DFT results

According to rev-vdW-DF2//r2SCAN+rVV10, the reaction I(g) → I(surface) on I-covered Si(111) at 2.6 I atoms/nm², starting from the clean (2×2) reconstruction with adatoms and rest atoms (periodic surface cell, 1.53 nm² in area) (remark: r2SCAN+rVV10 missed its lab check on metals; a rebuilt layer, which a real surface needn't reach) has a ΔEr averaged over coverage from 0 to this value of -3.01 eV. According to r2SCAN+rVV10, the reaction O(surface) + F2(g) → 2 F(surface) + 1/2 O2(g) on fluorinated monoclinic ZrO2 (001) slab, 7.5 bridging F per nm², 0.9 O per nm² replaced by 2 F each (periodic surface cell, 1.07 nm² in area) (remark: not checked against measurements; a rebuilt layer, which a real surface needn't reach) has a ΔEr averaged over coverage from 0 to this value of -5.02 eV. According to rev-vdW-DF2//r2SCAN+rVV10, the reaction I(g) → I(surface) on initially bare 4H-SiC(11-20), after adsorbing 3.7 I per nm² (1.07 nm² cell) (remark: r2SCAN+rVV10 missed its lab check on metals) has a ΔEr averaged over coverage from 0 to this value of -2.61 eV. At the r2SCAN+rVV10 level, the reaction N(g) → N(surface) on Rh(100) + 7.0 N/nm² (adsorbed on the bare surface) (periodic surface cell, 1.15 nm² in area) (remark: this method missed its lab check; its electronic state is in doubt; r2SCAN+rVV10's magnetism here may be an artefact) shows a ΔEr averaged over coverage from 0 to this value of -5.46 eV. At the RPA@PBEsol//r2SCAN+rVV10 level, the reaction H2S(g) → S(surface) + H2(g) on initially bare Ge(100), with buckled dimers (p(2×2)), after adsorbing 0.8 S per nm² (1.28 nm² cell) (remark: r2SCAN+rVV10 missed its lab check on metals) shows a ΔEr averaged over coverage from 0 to this value of -0.74 eV.